Simulation summary

Within SevenNet-l3i5 (machine-learned potential), rock-salt SnC is found to have a volume per atom of 13.7 A^3/atom.
Cu2HgSiTe4 (Aem2, no. 39) was studied in r²SCAN, where its E_f equals -0.13 eV/atom.
Co2FeSi (Fm-3m) was studied in PBEsol, where its net magnetization equals 1.36 μ_B/atom. When Co2FeSi (Fm-3m) is measured, the saturation moment per atom is 1.477 μB (L2_1, 10.2 K).
SnSi4C5 (I-4m2, no. 119) (+5.4% shear, axes [100] and [001]) was studied in PBE+D3(BJ), where its CBM effective mass equals 0.30 mₑ.
InGaBSb3 (Cm, no. 8) (uniaxially strained by +2% along [010]) was studied in PBE, where its longest In–X distance (X = first-shell neighbor) equals 2.863 Å and its mean strain normal to the load axis equals -0.394 %.
PdPtCo2O4 (C2/m, no. 12) ((010) plane strained biaxially by +1%) was studied in SevenNet-l3i5 (machine-learned potential), where its volume per atom equals 10.9 A^3/atom.
Within GFN1-xTB (tight binding), WMoS4 (P-6m2) (+2.25% biaxial strain in the (0001) plane) (remark: doubtful: it relaxed to a cell whose proportions differ from the given one's by over 8%; without LO-TO splitting) is found to have a highest Γ-point phonon frequency of 429 cm⁻¹.
Within MACE-MPA-0 (machine-learned potential), ZrNbSiN (R3m, no. 160) is found to have a second-order elastic constant C44 of 66.11 GPa, a polycrystalline Poisson's ratio ν (Hill average) of 0.333, a polycrystalline P-wave velocity of 5.406 km s⁻¹, a transverse sound velocity v_t of the polycrystalline aggregate of 2.702 km s⁻¹ and an elastic-constant Debye temperature T_D of 367.2 K.
SrZnOTe (Cmcm, no. 63) was studied in PBEsol (remark: without LO-TO splitting), where its highest Γ-point phonon frequency equals 625 cm⁻¹.
CdCo3O4 (P3m1, no. 156) was studied in revPBE, where its net magnetization equals 1.12 μ_B/atom.
K2AgInCl6 (Fm-3m) was studied in PET-OMAD-S (machine-learned potential), where its polycrystalline P-wave velocity equals 3.759 km s⁻¹, its transverse sound velocity v_t of the polycrystalline aggregate equals 1.743 km s⁻¹ and its elastic-constant Debye temperature T_D equals 194.7 K.
Within LDA, Cd2Br3I (P-6m2, no. 187) is found to have a volume per atom of 34.1 A^3/atom.
Within r²SCAN, TiCo2Hg (Fm-3m) (remark: doubtful: the run may have ended in a false, metastable or unconverged electronic or spin state) is found to have a density of states within about 0.2 eV of the Fermi energy of 0.340 states/eV per atom, a mean Fermi speed of 2.857 10⁵ m/s, a Voigt–Reuss–Hill shear modulus of 60.74 GPa, a Young's modulus (Voigt–Reuss–Hill average) of 164.7 GPa, a second-order elastic constant C11 of 240.8 GPa and a second-order elastic constant C12 of 165.4 GPa.
CsTlAs2F12 (P-1, no. 2) was studied in PET-MAD-S 1.6 (machine-learned potential), where its volume per atom equals 16.1 A^3/atom.
Hf2SeTe3 (Pm, no. 6) was studied in PET-MAD-S 1.6 (machine-learned potential) (remark: without LO-TO splitting), where its highest Γ-point phonon frequency equals 197 cm⁻¹.
Within PBEsol, TaSbO5 (P2/m) (+2.4% biaxial strain in the (001) plane) is found to have a m_h* (harmonic average over directions) of 1.678 mₑ and an average in-plane normal stress (+ tensile, − compressive) of 10.63 GPa.